Calculated properties

When O on P's site at the Ga core of the Lomer edge dislocation in GaP (F-43m) (Burgers vector 1/2⟨110⟩, line along ⟨110⟩, glide plane (001), core structure: 5/7 ring, one defect per 15.4 Å of line) is calculated with HSE06 on r2SCAN geometries (remark: not checked against measurements; the crystal between the cell's cores is strongly sheared), the thermodynamically stable defect charge state at the core, midgap Fermi level is 1 e, the ground-state charge of the defect in bulk material away from the dislocation, E_F at the middle of the band gap is 1 e, the charge transition level ε(+1/0) in the bulk, relative to the VBM is 1.39 eV and the charge transition level ε(0/-1) in the bulk, relative to the VBM is 1.48 eV.
When a single Hf adatom on the W(211) surface is calculated with transition-state theory on RPBE with PBEsol's prefactor (remark: the same calculation in r2SCAN+rVV10 missed its lab check on barriers), the adatom hop rate per path along the easy diffusion direction at 25 °C is 540 s⁻¹, the adatom hop rate per path along the easy diffusion direction at 100 °C is 45000 s⁻¹, the adatom hop rate per path along the easy diffusion direction at 250 °C is 7e+06 s⁻¹ and the adatom hop rate per path along the easy diffusion direction at 400 °C is 1.1e+08 s⁻¹.
When an O atom (bonded to 1 In and 3 Zn; 3.70 Å from the defect) at interstitial H (charge -1; as a hydroxyl; nearest metals Zn at 2.0 Å, Zn at 2.3 Å, Zn at 2.5 Å, Zn at 2.5 Å and Zn at 2.8 Å) in amorphous oxide of In and Zn in the atomic ratio 1:5 is calculated with HSE06 on r2SCAN geometries (remark: such values missed their lab check; a learned potential made the glass; it may ionize in a larger cell; metals trap two of the electrons, and in HSE06 such forms are almost never as stable as charge +1), the nuclear quadrupole coupling constant C_Q of ¹⁷O is 1.72 MHz.
We ran r2SCAN meta-GGA on Zr migration by the vacancy mechanism in NbB2 (P6/mmm) (on Nb's site, paired with a vacancy of Nb) (remark: not checked against measurements; the ideal crystal is unstable in this method; activation energies built on it missed their lab check) and found that its activation energy for migration within the (001) plane is 6.10 eV, its upper bound on the 3D migration barrier is 9.41 eV and its highest saddle-point energy for solute jumps, relative to the most stable solute–vacancy pair is 6.10 eV.
When a surface Si atom (bonded to 3 Si, and to C of the adsorbate; 2.0 Å below the adsorbate-free surface's top heavy atom) beside reacted AlMe2(OiPr) (split into C4H10AlClO (with Cl from the slab, with no bond to the surface) and CH3 (on Si)) on Cl-terminated Si(111) (one Cl per top-layer Si atom) (coverage 0.87 per nm²) is calculated with HSE06 ΔSCF on r2SCAN+rVV10 geometries (remark: its lab check passed, but had no case like this; other products may be lower), the Si 2p3/2 binding energy (referenced to the vacuum level of the adsorbate-free surface, calibrated to one measured line) is 105.24 eV and the E_B(Si 2p3/2) − E_B(substrate Si 2p3/2) is 0.01 eV.
We ran PBEsol ΔSCF on r2SCAN+rVV10 geometries on a surface Hf atom (bonded to 6 O and H; 1.2 Å below the adsorbate-free surface's top heavy atom) beside intact adsorbed Si2H6 on bare m-HfO2(001) surface (coverage 0.95 per nm²) (remark: its lab check passed, but had no case like this; the surface is metastable, as it has a lower form; its calibration, in a metal, may not carry over; at best metastable, as a reacted form is lower; a bond of the surface opens; less sure for a transition metal in a compound) and found that its Hf 4f7/2 binding energy (referenced to the vacuum level of the adsorbate-free surface, calibrated to one measured line) is 21.76 eV.
We ran ωB97M-V//r2SCAN+rVV10 on the ligand transfer F* + AlCl(CH3)2 → Cl* + AlF(CH3)2, which hands Cl to a top Ni atom (originally bonded to 5 F) on NiF2(110) (1.20 nm² cell) (remark: not checked against measurements) and found that its adsorption energy of the unreacted molecule (negative = exothermic) is -2.21 eV.
When Zn on Sn's site in rutile SnO2 (P42/mnm) (net spin 1 μB at charge -1 and 0 μB at charge -2) is calculated with r2SCAN + one-dimensional multiphonon theory with HSE06 coupling (remark: other routes probably dominate; depends on where the coupling is taken; such values missed their lab check badly, and real capture can be far faster), the direct nonradiative multiphonon electron capture cross section at T = 300 K, initial charge state -1 is 1.5e-22 cm².
When the band of the Hf-O stretch of O bonded to two Ga and Hf (mixed with the Ga-O stretch of O bonded to two Ga and Hf; skeletal bend at Ga bonded to five O; one mode per cell) at the reacting site after the step HfCl4 → HfCl3* + Cl* on adsorbate-free β-Ga2O3(010) surface (1.4 nm² cell) is calculated with rev-vdW-DF2 (remark: such values missed their lab check in r2SCAN+rVV10; other bonds also changed, which the equation doesn't show; the product may have lower forms), the ω_harm is 635 cm^-1.
When the first transition state in the aqueous cleavage of the Si-H bond of Si(SiH3)3-H (a cluster model of silicon) by F⁻ (no further explicit waters, etchant at 1 mol/L, associative path; at this point: Si-F forms) is calculated with B3LYP-D4/C-PCM (remark: the vibrations don't confirm a saddle), the length of the Si–H bond to the leaving group is 1.488 angstrom, the forming Si–F bond distance is 2.489 angstrom and the entering group–reaction centre–leaving group angle is 82 °.
We ran r2SCAN+rVV10 on a metal-ferroelectric-metal stack of (001)-oriented P4mm PbZr0.5Ti0.5O3 and Pd(001) electrodes at zero bias (16 cation planes thick, ending in (Zr,Ti)O2 below and PbO above, ordered alloy, fcc Pd strained to fit the film, single domain, polarized toward the top interface, planes counted from the interface that the polarization points away from) (remark: not checked against measurements) and found that its layer-resolved density of states at E_F for cation layer 7 is 8.3e-07 per eV per cation, its layer-resolved density of states at E_F for cation layer 8 is 2.2e-06 per eV per cation, its layer-resolved density of states at E_F for cation layer 9 is 2.4e-06 per eV per cation, its layer-resolved density of states at E_F for cation layer 10 is 2.6e-05 per eV per cation, its layer-resolved density of states at E_F for cation layer 11 is 5e-05 per eV per cation and its layer-resolved density of states at E_F for cation layer 12 is 0.00035 per eV per cation.
When the reaction NiCp(NO)(g) + 2 SiH3N(CH3)2(g) → NiSi2(s) + 3/5 CpH(g) + C2H2(g) + 3 HCN(g) + CO(g) + 36/5 H2(g) is calculated with ωB97M-V with measured sublimation enthalpies and rev-vdW-DF2's formation energy of the solid (remark: this method missed its lab check), the reaction enthalpy at 298 K is 3.53 eV.